When ordered SrSe<sub>0.5</sub>Te<sub>0.5</sub> (No. 123) is calculated with HSE06 (remark: doubtful: it includes the strain energy of another functional's geometry), the heat of formation is -2.07 eV per atom.
We ran HISS on KAgC<sub>2</sub> (No. 123) (-2.25% biaxial strain in the (110) plane) and found that its V/N is 23.4 A^3/atom.
When ordered Mg<sub>0.5</sub>Zn<sub>0.5</sub>SiSb<sub>1.5</sub>P<sub>0.5</sub> (No. 1) is calculated with rev-vdW-DF2, the theoretical E<sub>gap</sub> is 0.60 eV.
When CdHgZn2Se4 (Cm) is calculated with B1WC, the theoretical minimum direct band gap is 1.207 eV.
When ordered Mg<sub>0.8</sub>Zn<sub>0.2</sub>S<sub>0.4</sub>Se<sub>0.6</sub> (No. 44) is calculated with r2SCAN, the lowest optical-branch frequency at the BZ center (negative for an imaginary mode) is 52.68 cm-1.
When YGaF<sub>6</sub> (No. 225) is calculated with rMGGAC (remark: doubtful), the directionally averaged hole effective mass (harmonic mean) is 3.973 m0.
When MgNb<sub>2</sub>Ni<sub>3</sub> (No. 123) (-1.6% biaxial strain in the (001) plane) is calculated with HSEsol, the mean density of states in a window of roughly ±0.2 eV centred on E<sub>F</sub> is 0.398 states/eV per atom, the strain energy per atom is 6.538 meV per atom and the half-trace of the in-plane stress tensor (compression negative) is -5.209 GPa.
When Rb<sub>2</sub>SeI<sub>4</sub> (No. 139) is calculated with HSE06, the bulk modulus is 7 GPa.
When ZrCu<sub>2</sub>Ga (No. 225) (-2.25% uniaxial strain along [111], other dimensions held) is calculated with optB88-vdW, the mean density of states in a window of roughly ±0.2 eV centred on E<sub>F</sub> is 0.303 states/eV per atom, the mean magnitude of the group velocity on the Fermi surface is 7.309 10⁵ m/s, the strain energy per atom is 5.699 meV per atom and the uniaxial stress σ (positive in tension) is -5.762 GPa.
When MgY<sub>2</sub>Rh<sub>2</sub> (No. 71) (at 6 GPa) is calculated with MACE-MPA-0 (machine-learned potential) (remark: without LO-TO splitting), the highest Γ-point phonon frequency is 329 cm-1.
When Nb<sub>2</sub>InB<sub>2</sub> (No. 65) is calculated with AM05, the mean density of states in a window of roughly ±0.2 eV centred on E<sub>F</sub> is 0.687 states/eV per atom.
When Co<sub>2</sub>WSi<sub>3</sub> (No. 115) is calculated with optB86b-vdW (remark: without LO-TO splitting), the highest Γ-point phonon frequency is 399 cm-1.
We ran LDA on Sc<sub>2</sub>CuAgSe<sub>4</sub> (No. 8) (at 3 GPa) and found that its theoretical minimum direct band gap is 0.640 eV.
When SrHfF<sub>6</sub> (No. 166) is calculated with r2SCAN+D3(BJ)-ATM, the lowest optical-branch frequency at the BZ center (negative for an imaginary mode) is -72.88 cm-1, the average high-frequency dielectric constant is 2.305, the orientationally averaged refractive index in the long-wavelength limit is 1.518 and the signed birefringence (n<sub>ε</sub> − n<sub>ω</sub>) is 0.027.
We ran HSE06 on CsNS<sub>3</sub> (No. 160) and found that its V/N is 31.8 A^3/atom.
We ran PET-OMAD-S (machine-learned potential) on ordered Al<sub>0.875</sub>In<sub>0.125</sub> (No. 225) and found that its lowest optical-branch frequency at the BZ center (negative for an imaginary mode) is 81.33 cm-1.